DFT results

## beta-gallium(III) oxide (C2/m), K substituting for Ga (KGa), charge -1, spin 1/2, on the Ga site with 6 O at a mean 2.00 Å, about C1 symmetry, nucleus: K with 7 O at 2.29 to 2.99 Å, part of the defect, 2.35 Å from the atom with the most spin
HSE06 results
remark: this charge is never the stable one; the isotropic part lacks core polarization
³⁹K isotropic hyperfine coupling constant A_iso: 8.98 MHz
anisotropic ³⁹K hyperfine constant b (A∥ = a + 2b): 4.86 MHz